Simulation summary

| crystal | space group | case | theory | remark | result |
|---|---|---|---|---|---|
| silver cadmium tin sulfide (Ag2CdSnS4) | Pm, monoclinic | - | r²SCAN+rVV10 | - | elongation of the Wulff polyhedron 1.08; flatness of the crystal's equilibrium form 1.21; area fraction of the dominant facet family in the Wulff shape 15 %; mean surface energy of the equilibrium morphology 0.464 J m-2; ΔE_f (5 nm particle) -0.282 eV per atom; sphericity (Wulff construction) 0.94 |
| alpha-dicobalt silicide | - | - | DFT (r2SCAN) | - | net magnetic moment μ 0.51 μ_B/atom |
| intermetallic Rh2Pd13 | P-3m1, trigonal | (0001) surface plane | the study of adsorption in HSE06+D4 (starting from r²SCAN's structures) | on one of two sides that nearly tie | E_ads of CO (HSE06+D4) -2.297 eV |
| lead magnesium cadmium oxide (PbMgCdO4) | Imma, orthorhombic | (110) surface plane | DFT (r2SCAN) | - | H2O adsorption energy (ΔE_ads) at a cationic metal or metalloid center -1.16 eV; NH3 adsorption energy (ΔE_ads) at a cationic metal or metalloid center -1.13 eV; adsorption energy difference (H2O minus NH3) at a metal or metalloid cation site -0.02 eV |